[r²SCAN] SrTaIr₂Al (I4̄m2, No. 119): L* (CIELAB colour) = 74, a* (CIELAB colour) = 4, CIE b* = 0.00, C* (CIELAB color) = 4
[r²SCAN+rVV10] Y₈Ge₃Te₄Se (R3̄m, No. 166): L* (CIELAB colour) = 65, a* (CIELAB colour) = 2, CIE b* = 3, C* (CIELAB color) = 3
[r²SCAN] RuIr (Pmma): L* (CIELAB colour) = 86, a* (CIELAB colour) = -3, CIE b* = -4, C* (CIELAB color) = 5
[r²SCAN] ZrRhPtAu (Pmmm, No. 47): L* (CIELAB colour) = 83, a* (CIELAB colour) = -1, CIE b* = 0.00, C* (CIELAB color) = 1
[r²SCAN] Ta₂NbMn (P4/mmm, No. 123): L* (CIELAB colour) = 79, a* (CIELAB colour) = 0.00, CIE b* = 0.00, C* (CIELAB color) = 0.00
[r²SCAN] Ca2In5Sn5 (P-1): L* (CIELAB colour) = 90, a* (CIELAB colour) = -1, CIE b* = 1, C* (CIELAB color) = 1
[r²SCAN] NbMoIrPt (Pmmm, No. 47): L* (CIELAB colour) = 82, a* (CIELAB colour) = 0.00, CIE b* = -1, C* (CIELAB color) = 1
[r²SCAN] Ag₄AuZn₈ (Pmm2, No. 25): L* (CIELAB colour) = 89, a* (CIELAB colour) = -1, CIE b* = -1, C* (CIELAB color) = 2